Calculated properties

HSE06 hybrid DFT run on sapphire (aluminium oxide), Mg_Al, charge 0, spin 1/2, about C1 symmetry, nucleus: Mg with 6 O at 1.90 to 2.34 Å, part of the defect, 2.34 Å from the atom with the most spin finished: ²⁵Mg quadrupolar coupling constant CQ = 8.76 MHz, asymmetry parameter of the electric-field-gradient (EFG) tensor = 0.13, net spin within the atom's Voronoi cell = 0.004 electrons, spin-up minus spin-down s occupation in the atom's PAW sphere = -0.001 electrons, atomic d spin population ρd (PAW sphere) = 0.001 electrons
rev-vdW-DF2//r²SCAN+rVV10 run on methylated amorphous SiO2 (a model of SiOCH), with 2.8 Si-CH3 and 1.4 OH per nm², carrying the product of O-H* + RuCpEt(CO)2 → O-RuEt(CO)2* + CpH, H2 adsorbed, supercell area of 1.45 nm² (remark: not checked against measurements; one patch of a glass that a learned potential made; the adsorbed molecule has a nearly broken bond; the slab may have a lower form) finished: molecular E_ads, negative for exothermic adsorption = 0.06 eV
RPBE//r²SCAN+rVV10 run on β-Ga₂O₃(010) prehydroxylated to 5.8 terminal and 5.8 bridging OH per nm² and then modified by exchanging 5.8 OH per nm² for Cl, removal of one surface atom as GaCl3(g), cell area 1.37 nm² (remark: not checked against measurements; an upper bound) finished: ΔE_rem (minimum over sites found, any ligands supplied by the surface) = 0.90 eV
PBE0-D3(BJ)/SMD//B3LYP-D4 run on cleavage of the Si–N bond of the silicon nitride cluster model Si(NH₂)₃-NH₂ by H₂SO₄ in aqueous solution, 3 more waters included explicitly, 1 mol dm⁻³ etchant with its components already associated, proceeds associatively (remark: this method missed its lab check; ωB97M-V's Si-N barriers are far below those from measured etch rates) finished: ΔG‡ at 25 °C (maximum rise in G from the reactants or any prior on- or off-path minimum) = 42.1 kJ/mol, log10 of the reaction rate per bond in 1/s from the Eyring equation at 25 °C with the preassociated etchant complex at 1 M = 5.4
RPBE//r²SCAN+rVV10 run on otherwise H-covered Si(001)-2×1 with rebonded SB steps, reaction BH3(g) → BH2* + H* (dissociative adsorption) at two neighbouring rebonded atoms at a step's foot (bare Ge and bare Ge), 4.73 nm² cell (remark: not checked against measurements) finished: energy of the product relative to the separated reactants = -1.36 eV
LAK run on LaPt5 [P6/mmm], r2SCAN structure finished: ballistic conductance per unit area across the (0001) plane = 0.877 ×10¹⁵ S/m², ballistic conductance per unit area across the (101̄0) plane = 0.529 ×10¹⁵ S/m², ballistic conductance per unit area across the (112̄0) plane = 0.532 ×10¹⁵ S/m², ballistic conductance per unit area across the (101̄1) plane = 0.773 ×10¹⁵ S/m²
RPBE ΔSCF on r²SCAN+rVV10 geometries run on CoSi₂(111) (bare, Si-Co-Si termination), C atom (in C8H21N2Si; bonded to 3 H and C; one of 6 alike) of reacted SiH2(NHtBu)2 (split into C8H21N2Si (on Co and Si) and H (on Co and Si)), adsorbate coverage of 0.91 per nm² (remark: not checked against measurements; other products may be lower) finished: core-level C 1s binding-energy shift (relative to C bonded to 3 H and C in gaseous SiH2(NHtBu)2, after adding the adsorbate-free surface's work function) = -0.29 eV
HSE06 hybrid DFT run on an O vacancy near the interface of amorphous Al2O3 on amorphous InGaZn4O7, 4.1 Å into the amorphous Al2O3 from interface 1, at a site bonded to 3 Al (remark: one site in one model; shallow levels aren't counted; the defect moves or rebonds away from this site; a lower structure may be missing) finished: only stable charge state within the gap of amorphous InGaZn₄O₇ = 2 e
r²SCAN-D4//ωB97X-D3(BJ) run on H₂CS⁻ + H dissociation channel of electron attachment to an isolated CH₂SH molecule, parent molecule: sulfanylmethyl radical (remark: not checked against measurements) finished: thermodynamic energy threshold E_thr at 0 K = 1.37 eV
transition-state theory on r²SCAN+rVV10 run on phosphosilicate glass (PSG) with P:Si = 1:8 (Si₃₂P₄O₇₄ model), reaction Si-O + H2 → Si-H + H-O of one molecule with one Si-O bond, for one 1.63 Å Si–O bond chosen for its low-energy transition state, attacked Si coordinated by 4 O, leaving O by 2 Si, Si–O–Si angle 127° (remark: not checked against measurements; the glass is a bond-switching model; may be several orders of magnitude too high; no tunnelling or back reaction) finished: common logarithm of the rate constant in s⁻¹ at T = 25 °C, given a molecule neighboring the bond = -25.9, log10 of the rate in s⁻¹, normalized per bond, at the equilibrium gas loading for 1 bar and 25 °C = -28.2
r2SCAN meta-GGA run on interstitial H near the interface of SiO₂ with the ±c faces of 4H-SiC, 0.3 Å into the amorphous SiO2 from interface 2, the C face, (000-1), of 4H-SiC against SiO2, bonded to 1 C + 1 Si at charge +1, bonded to 1 Si at charge -1 (remark: one site in one model; not converged with the cell's size; its depth differs with its charge; the same calculation in HSE06 missed its lab check) finished: E(0/-1) − EV in terms of the 4H-SiC valence band edge = 1.66 eV
r²SCAN-D4/SMD//B3LYP-D4 run on Si-Ge bond oxidation by H₂O₂ + F⁻ (aqueous, SiGe cluster model Si(GeH₃)(OH)₂-GeH₃), multi-step oxidation pathway, 3 extra explicit waters, 1 mol L⁻¹ pre-associated etchant (remark: this method missed its lab check) finished: Gibbs free energy of the reactant complex relative to the separated reactants at 25 °C = -2.2 kJ/mol, G(TS1) − G(separated reactants) for Si–F formation at 25 °C = 30.1 kJ/mol, Gibbs free energy at 25 °C of adduct intermediate Int1 referenced to the infinitely separated reactants = 18.9 kJ/mol, Gibbs free energy change at 25 °C from the separated reactants to the second intermediate, with the bond broken and a new group bonded to the central atom = -5.3 kJ/mol, Gibbs energy of the third transition state relative to the separated reactants (Ge-O forms, O-O breaks and 2 H transfers, 25 °C) = 14.0 kJ/mol, free energy of the product complex with respect to the isolated reactants at 25 °C = -452.2 kJ/mol
HSE06 hybrid DFT run on amorphous Al2O3 on amorphous Si3N4, O atom (bonded to 3 Al at 1.74 to 1.81 Å; 4.7 Å into the amorphous Al2O3 from the interface) in a stack (remark: one small model of the interface) finished: ground-state IAO charge of O = -0.89 e
B3LYP-D4/C-PCM run on the intermediate in the aqueous cleavage of the Si-Br bond of SiH2(SiH3)-Br (a cluster model of silicon after a halogen's etch) by acid hydrolysis with H3O⁺, 3 further explicit waters, etchant at 1 mol/L, associative path; at this point: adduct finished: Si–Br(leaving group) distance = 2.609 Å, length of the new Si-O bond = 1.969 Å, angle between the newly bound group and the leaving group at the reaction center = 174 °
r2SCAN meta-GGA run on low-density amorphous structure of InGaZnO₄ at 5.53 grams per cubic centimetre, O atom (bonded to 3 In and 1 Ga; 3.90 Å from the defect) at an O vacancy (charge +2; the missing O was bonded to 3 In and 1 Ga; nearest metals Ga at 2.1 Å, In at 2.3 Å, In at 2.6 Å, In at 2.6 Å and Ga at 3.3 Å) (remark: not checked against measurements; a learned potential made the glass; includes a lasting rearrangement of the glass; without the cell's charged background, about 0.2 eV higher per unit of positive charge; with the core hole its sign may differ) finished: initial-state contribution to the O 1s binding energy shift from the average over O atoms in the defect-free film = 0.17 eV, O 1s BE shift (initial state only, same atom, defective minus pristine) = 0.17 eV
DFT (PBEsol) run on Sn-substituted perovskite SrTiO₃ (6 Sn on Ti sites per 8 formula units), SG P21, 1 SQS cell, unstressed, pc axes a ≤ b ≤ c (remark: the same calculation in r2SCAN+rVV10 missed its lab check; omits the quantum motion that keeps real SrTiO3 non-polar) finished: ω_soft (E ∥ a) = 112 cm^-1, soft TO mode frequency for E ∥ b = 129 cm^-1, soft-mode frequency along the c axis = 143 cm^-1, fractional soft-mode contribution to ε_ion along a = 0.12, proportion of the ionic dielectric response along b arising from the soft phonon = 0.10, c-axis soft-mode contribution normalized to the c-axis ionic dielectric constant = 0.18
one-shot HSE06 on r²SCAN+rVV10 orbitals and geometries run on a free-standing (100) film of 7 cation layers cut from rock salt (Fm-3m) MgO, 3×3 cell, bare, doped with 1 Ca for Mg per 79 Å² cell, dopants in the second cation layer (remark: the same calculation in r2SCAN+rVV10 missed its lab check) finished: segregation energy from the film's middle (negative if favorable) = -0.037 eV per Ca
r²SCAN+rVV10 run on a single Ir adatom on bare InP(110) (remark: this method missed its lab check on metal adatoms; the adatom is metastable, as it's lower once it enters or rearranges the surface; it lies within the top layers, so is no ordinary adatom) finished: adatom binding energy relative to the free atom (negative = bound) = -5.162 eV
scalar-relativistic ωB97M-V run on single gas-phase pair of neutral Sn and I atoms, energies in the center-of-mass system, collision at zero impact parameter, lowest state found (remark: not checked against measurements) finished: distance of closest approach at 1 eV = 2.095 Å, distance of closest approach at 3 eV = 2.007 Å, distance of closest approach at 10 eV = 1.821 Å, distance of closest approach at 30 eV = 1.574 Å, distance of closest approach at 100 eV = 1.267 Å, distance of closest approach at 300 eV = 1.007 Å
RPBE ΔSCF on r²SCAN+rVV10 geometries run on Ru(0001), with a quarter layer of O in hcp hollows (2×2), surface Ru atom (bonded to H and 9 Ru; 1.2 Å below the adsorbate-free surface's top heavy atom) beside adsorbed atomic H, coverage 0.99 per nm² finished: BE(Ru 3d5/2) relative to the Fermi edge with single-line experimental calibration = 279.53 eV, Ru 3d5/2 CLS relative to the substrate component = -0.47 eV
r²SCAN ΔSCF on r²SCAN+rVV10 geometries run on clean TiN(100) surface, surface Ti atom (bonded to 5 N, and to Cl of the adsorbate; 0.1 Å above the adsorbate-free surface's top heavy atom; one of 2 alike) beside the adsorbed product of the step HfCl3* → HfCl2* + Cl* (earlier: HfCl4 dissociates at its bond to Cl), adsorbate coverage of 0.86 per nm² (remark: its lab check passed, but had no case like this; its calibration, in a metal, may not carry over; the product may have lower forms) finished: BE(Ti 2p3/2) relative to the Fermi edge with single-line experimental calibration = 455.31 eV
RPBE at r²SCAN's lattice run on wurtzite gallium(III) nitride, P_Ga, charge +2, C3v symmetry, local vibrational mode: the 2nd highest of 5, mainly a stretch of N-P, degenerate finished: harmonic vibrational wavenumber = 791 cm^-1
rev-vdW-DF2//r²SCAN+rVV10 run on bare Ge(100) surface with buckled (asymmetric) dimers ordered p(2×2), reaction MoO2Cl2 → MoO2Cl* + Cl* (dissociative adsorption), surface supercell of 1.28 nm² (remark: not checked against measurements) finished: energy of adsorption before reaction, with negative values for bound states = -1.22 eV, energy of the product relative to the separated reactants = -1.56 eV, E(product, best site found) − E(separated reactants) = -1.67 eV
B2GP-PLYP-D3(BJ)//ωB97X-D3(BJ) run on gas-phase dissociative electron attachment e⁻ + HfCpF3 → HfCpF2 + F⁻ (remark: not checked against measurements) finished: thermodynamic energy threshold E_thr at 0 K = 3.39 eV